r²SCAN+rVV10 on rescaled r²SCAN geometries run on IrO2 (P42/mnm), N trapped at a vacancy of Ir, N next to 1 O, host O displaced off the lattice sites (remark: not checked against measurements) finished: interstitial N–vacancy binding energy without zero-point correction (positive = attractive) = 2.76 eV, N–vacancy binding energy (relative to interstitial N, positive for attraction, with r2SCAN ZPE correction) = 2.74 eV
r²SCAN+rVV10 on rescaled r²SCAN geometries run on HfB₂ (P6/mmm), N at a vacancy trap on the B sublattice, N next to 2 B (remark: not checked against measurements) finished: interstitial N–vacancy binding energy without zero-point correction (positive = attractive) = 2.91 eV, N–vacancy binding energy (relative to interstitial N, positive for attraction, with r2SCAN ZPE correction) = 2.95 eV